Computed values

Compound  Symmetry  Method  Intensity reflection coefficient at 450 nm [%]  Intensity reflection coefficient at 550 nm [%]  Intensity reflection coefficient at 633 nm [%]  Intensity reflection coefficient at 650 nm [%]
BaIrSi2  R-3m, rhombohedral  r2SCAN meta-GGA  28  42  46  47
MnCo2AuN  P4/mmm  r2SCAN meta-GGA  50  49  50  51
Er2Au2Sn  P42/mnm, tetragonal  r2SCAN meta-GGA  58  62  59  59
Sc2ZrNbO  P4/mmm  r2SCAN meta-GGA  52  58  59  59